DFT results

crystal & symmetry & functional & CIELAB lightness L* & CIE a* & b* (CIELAB color) & C* (CIELAB color) \\
\hline
Sr2Rh4Ga3Sn & P-4m2 & r²SCAN & 81 & -2 & 4 & 5 \\
tetragonal Mg2TiIr5B2 & P4/mbm & r²SCAN & 74 & 2 & -1 & 2 \\
hexagonal Ta2Cr3Cu & P63/mmc & r²SCAN & 82 & 0.00 & 3 & 3 \\
tetragonal YPd4Sn6 & I-42m & r²SCAN & 80 & -2 & -2 & 3 \\